First-principles data

| crystal | functional | remark | log10 of the HPL rate constant k∞ in s⁻¹ at 200 °C | log10 of the HPL rate constant k∞ in s⁻¹ at 300 °C | log10 of the HPL rate constant k∞ in s⁻¹ at 400 °C |
|---|---|---|---|---|---|
| gas-phase reaction Se(vinyl)2 → SeH(vinyl) + C2H2 | transition-state theory on ωB97M(2)//ωB97M-V | not checked against measurements | -22.8 | -16.4 | -11.9 |